Simulation summary

| Crystal | Space group | System | Functional | Average nearest-neighbor distance ⟨d_NN⟩ [Å] | Slab thickness between the outermost nuclei [Å] | min. internuclear distance [Å] |
|---|---|---|---|---|---|---|
| CoNi | Pnma | (001) surface, 9.9 Å film | DFT-r2SCAN | 2.408 | 8.617 | 2.379 |
| Ca8Mg2In(100) surface | Imm2 | 8.2 Å thick film | DFT-r2SCAN | 3.294 | 6.014 | 3.145 |
| SrGeF6(11-20) surface | R-3m | 7.1 Å thick film | DFT-HSE06 | 1.901 | 6.179 | 1.769 |
| Y3Al(111) surface | Pm-3m | 10.9 Å thick film | DFT-r2SCAN | 3.233 | 8.398 | 3.151 |